Simulation summary

At the spline MEAM (force field) level, hexagonal Mo in P6/mmm shows an energy relative to the bcc structure of 332.5 meV/atom.